{"formula": "hexagonal La2O3", "sg": "P-3m1", "case": "Ti on La's site, net spin 1 μB at charge +2 and 0 μB at charge +1", "xc": "DFT-HSE06", "remark": "the host itself traps this carrier about as well", "(1+/2+) CTL above the VBM [eV]": 0.57, "(1+/2+) CTL below the CBM [eV]": 4.66}
{"formula": "beta-Ga2O3", "sg": "C2/m", "case": "P on O's site, on the O site with 4 Ga neighbours at a mean 2.01 Å, net spin 0 μB at charge +5 and 1 μB at charge +4", "xc": "DFT-HSE06", "remark": "it has rearranged away from the named sites; the same atoms are lower as another defect; one charge is never the lowest (negative U); an unsure charge correction", "(4+/5+) CTL above the VBM [eV]": 2.86, "(4+/5+) CTL below the CBM [eV]": 1.35}
{"formula": "rhombohedral BaTiO3", "sg": "R3m", "case": "Ru on Ti's site", "xc": "r2SCAN with HSE06 band edges", "remark": "less sure for a partly filled d or f shell; the host's gap is unsure", "(0/1+) CTL above the VBM [eV]": 2.20, "(0/1+) CTL below the CBM [eV]": 1.76}
{"formula": "ordered AlSb0.5As0.5", "sg": "P-4m2", "case": "Ni in an interstitial position, atomically ordered alloy", "xc": "DFT-HSE06", "remark": "a lower state may be missing; spin-orbit coupling matters here, and is left out; less sure for a partly filled d or f shell; this method missed its lab check", "(0/1+) CTL above the VBM [eV]": 0.47, "(0/1+) CTL below the CBM [eV]": 0.87}
{"formula": "HfSiO4", "sg": "I41/amd", "case": "complex of an Y-on-Hf substitution and a La-on-Hf substitution, lowest-energy configuration for each charge state", "xc": "DD-r2SCAN", "remark": "not checked against measurements", "(0/1+) CTL above the VBM [eV]": 0.92, "pressure coefficient of the (+1/0) transition level relative to the valence band maximum [meV/GPa]": -2, "linear pressure coefficient of E_CBM − ε(+1/0) [meV/GPa]": 27}
{"formula": "3C-SiC", "sg": "F-43m", "case": "complex of a Si vacancy and an O-on-C substitution, lowest-energy configuration for each charge state", "xc": "DFT-r2SCAN", "remark": "the spin is unsure; one charge would lose its carrier to a band; not checked against measurements", "(1-/0) CTL above the VBM [eV]": 1.81, "pressure coefficient of the (0/-1) transition level relative to the valence band maximum [meV/GPa]": 2, "linear pressure coefficient of E_CBM − ε(0/-1) [meV/GPa]": -5}
{"formula": "sinoite (Si2N2O)", "case": "complex of a P-on-Si substitution and an Al-on-Si substitution, lowest-energy configuration for each charge state", "xc": "HSEsol", "remark": "not checked against measurements", "(0/1+) CTL above the VBM [eV]": 0.16, "pressure coefficient of the (+1/0) transition level relative to the valence band maximum [meV/GPa]": 16, "linear pressure coefficient of E_CBM − ε(+1/0) [meV/GPa]": 43}
{"formula": "InP", "case": "Au-on-In substitution, lowest-energy configuration for each charge state", "xc": "DFT-r2SCAN", "remark": "the spin is unsure", "(1-/0) CTL above the VBM [eV]": 0.34, "pressure coefficient of the (0/-1) transition level relative to the valence band maximum [meV/GPa]": 0, "linear pressure coefficient of E_CBM − ε(0/-1) [meV/GPa]": 86}
{"formula": "ordered ZnSe0.25S0.75", "sg": "P-43m", "case": "Si-on-S substitution, atomically ordered alloy", "xc": "r2SCAN with HSE06 band edges", "remark": "a charge may not be stable; the host's gap may be too narrow", "(1+/2+) CTL above the VBM [eV]": 0.54, "(1+/2+) CTL below the CBM [eV]": 2.49, "(0/1+) CTL above the VBM [eV]": 0.71, "(0/1+) CTL below the CBM [eV]": 2.32}
{"formula": "cuprite Cu2O", "case": "Mg-on-Cu substitution, net magnetization 1 μB (q = 0), 0 μB (q = -1), metastable geometry for q = 0", "xc": "DD-r2SCAN", "(1-/0) CTL above the VBM [eV]": 1.71, "(1-/0) CTL below the CBM [eV]": 0.44}
{"formula": "θ-Al2O3", "case": "Al vacancy, on Al bonded to 4 O at 1.77 Å on average, magnetization 3 μB per cell at charge 0 and 2 μB per cell at charge -1", "xc": "DD-r2SCAN", "remark": "the spin is unsure", "(1-/0) CTL above the VBM [eV]": 2.25, "(1-/0) CTL below the CBM [eV]": 6.40}
{"formula": "α-quartz SiO2", "sg": "P3221", "case": "complex of H in an interstitial position and an O vacancy, net spin moment: 0 μB for charge +1, 1 μB for charge 0", "xc": "DFT-HSE06", "remark": "one charge is never the lowest (negative U)", "(0/1+) CTL above the VBM [eV]": 5.23, "(0/1+) CTL below the CBM [eV]": 2.60}